Calculations on the reaction N-H* + Hf(MeCp)2Me(OMe) → N-Hf(MeCp)2(OMe)* + CH4 (Hf(MeCp)2Me(OMe) = methoxo(methyl)bis(methylcyclopentadienyl)hafnium) on a-Si₃N₄ with 4.3 NH₂/nm² and 4.3 NH/nm² (supercell area of 1.16 nm²) with r2SCAN+rVV10 (remark: one patch of a glass that a learned potential made; the slab has a lower form) yield a partial charge of the reacting H atom at the transition state from Bader analysis of 0.36 e, a partial charge of the reacting Hf atom at the transition state from Bader analysis of 2.34 e and a partial charge of the reacting C atom at the transition state from Bader analysis of -0.39 e. Calculations on the reaction O-H* + RuCp2 → O-Ru(C5H5)* + CpH (RuCp2 = bis(cyclopentadienyl)ruthenium) on amorphous Al₂O₃ with 7.2×10¹⁴ OH/cm² (supercell area of 1.11 nm²) with r2SCAN+rVV10 (remark: one patch of a glass that a learned potential made; the slab has a lower form) yield a partial charge of the reacting H atom at the transition state from Bader analysis of 0.17 e and a partial charge of the reacting Ru atom at the transition state from Bader analysis of 0.79 e. With r2SCAN+rVV10, we obtain for the reaction O-H* + InEt3 → O-InEt2* + C2H6 (first ligand exchange) on hydroxylated β-Ga₂O₃(010) surface (5.8 terminal OH nm⁻², 5.8 bridging OH nm⁻²) (surface supercell of 1.37 nm²) a QTAIM (Bader) charge of the reacting H atom at the transition state of 0.47 e, a QTAIM (Bader) charge of the reacting In atom at the transition state of 1.35 e and a QTAIM (Bader) charge of the reacting C atom at the transition state of -0.39 e. With r2SCAN+rVV10, we obtain for the reaction O-H* + PO(OMe)3 → O-PO(OMe)2* + MeOH (first ligand exchange) on α-cristobalite SiO2(101) with 4.9 single silanols per nm² (1.63 nm² cell) a QTAIM (Bader) charge of the reacting H atom at the transition state of 0.68 e and a QTAIM (Bader) charge of the reacting P atom at the transition state of 3.76 e. Calculations on the reaction C6H13* → C6H12 + H* at a full inhibitor layer of hexanethiol (bound by HexSH → C6H13* + S* + ½ H2; 2.6 per nm²) on bare Mo(110) (1.54 nm² cell) with r2SCAN+rVV10 yield a partial charge of the reacting H atom at the transition state from Bader analysis of -0.24 e. With r2SCAN+rVV10, we obtain for the reaction O-H* + HfCl4 → O-HfCl3* + HCl (first ligand exchange) on hydroxylated ZrO₂ (monoclinic) (001), 7.5 bridging OH/nm^2 (surface supercell of 1.07 nm²) (remark: the saddle covers only a later part of the step) a QTAIM (Bader) charge of the reacting H atom at the transition state of 0.46 e, a QTAIM (Bader) charge of the reacting Hf atom at the transition state of 2.58 e and a QTAIM (Bader) charge of the reacting Cl atom at the transition state of -0.52 e. Calculations on the reaction O-H* + Hf(NEtMe)4 → O-Hf(NEtMe)3* + HNEtMe (Hf(NEtMe)4 = tetrakis(ethylmethylamido)hafnium) at a full inhibitor layer of bis(dimethylamino)dimethylsilane (bound by SiMe2(NMe2)2 + H* → SiC4H12N* + C2H7N; 1.7 per nm²), less one molecule per cell, on amorphous HfO₂ with 6.7×10¹⁴ OH/cm² (supercell area of 1.19 nm²) with r2SCAN+rVV10 (remark: one patch of a glass that a learned potential made; other bonds change too) yield a partial charge of the reacting H atom at the transition state from Bader analysis of 0.56 e, a partial charge of the reacting Hf atom at the transition state from Bader analysis of 2.49 e and a partial charge of the reacting N atom at the transition state from Bader analysis of -1.24 e. With r2SCAN+rVV10, we obtain for the reaction O-H* + Hf(NO3)4 → O-Hf(NO3)3* + HNO3 on amorphous Ta₂O₅ with 4.7×10¹⁴ OH/cm² (supercell area of 1.27 nm²) (remark: one patch of a glass that a learned potential made; the saddle may be that of another motion; the slab has a lower form) a partial charge of the reacting H atom at the transition state from Bader analysis of 0.65 e and a partial charge of the reacting Hf atom at the transition state from Bader analysis of 2.68 e. With r2SCAN+rVV10, we obtain for the reaction C2H3O2* + H2O → AcOH + OH* at a full inhibitor layer of acetic acid (bound by AcOH → C2H3O2* + ½ H2; 7.6 per nm²) on clean Ru(0001) (supercell area of 1.57 nm²) a partial charge of the reacting H atom at the transition state from Bader analysis of 0.66 e. With r2SCAN+rVV10, we obtain for the reaction [C6H5N]H* + Hf(NMe2)4 → [C6H5N]Hf(NMe2)3* + HNMe2 (Hf(NMe2)4 = tetrakis(dimethylamido)hafnium) at a full inhibitor layer of aniline (bound by aniline + OH* → C6H6N* + H2O; 3.8 per nm²), less one molecule per cell, on disordered RuO₂/Ru(0001) with 3.8 OH nm⁻², a stand-in for ruthenium's native oxide (supercell area of 1.57 nm²) (remark: its electronic state is in doubt; one patch of a glass that a learned potential made) a partial charge of the reacting H atom at the transition state from Bader analysis of 0.46 e and a partial charge of the reacting Hf atom at the transition state from Bader analysis of 2.51 e. Calculations on the reaction O-H* + AlMe2Cl → O-AlMeCl* + CH4 (first ligand exchange) on hydroxylated hexagonal La₂O₃(0001) at a coverage of 10.0 OH per nm² (surface supercell of 1.20 nm²) with r2SCAN+rVV10 yield a QTAIM (Bader) charge of the reacting H atom at the transition state of 0.50 e, a QTAIM (Bader) charge of the reacting Al atom at the transition state of 2.48 e and a QTAIM (Bader) charge of the reacting C atom at the transition state of -0.55 e. Calculations on the reaction O-H* + Hf(NMe2)4 → O-Hf(NMe2)3* + HNMe2 (Hf(NMe2)4 = tetrakis(dimethylamido)hafnium) at a full inhibitor layer of 3-hexyne (bound by hexyne + H* → C6H11*; 2.7 per nm²) on amorphous TiO₂ with 4.1×10¹⁴ OH/cm² (supercell area of 1.46 nm²) with r2SCAN+rVV10 (remark: an unconfirmed saddle; one patch of a glass that a learned potential made) yield a partial charge of the reacting H atom at the transition state from Bader analysis of 0.55 e, a partial charge of the reacting Hf atom at the transition state from Bader analysis of 2.44 e and a partial charge of the reacting N atom at the transition state from Bader analysis of -1.24 e.